Simulation summary

The neutral As vacancy (VAs) in zinc-blende AlAs (space group F-43m, No. 216) (32-atom cell, As-rich) was studied in revPBE+D3(BJ) (remark: doubtful: it includes the strain energy of another functional's geometry), where its formation energy equals 4.6 eV.
Within MACE-MPA-0 (machine-learned potential), a neutral Sb-on-Na antisite (SbNa) (site 2 of 2) in Na6HgSb (space group P-6m2, No. 187) (24-atom cell, from the pure elements) is found to have a formation energy of -1.0 eV.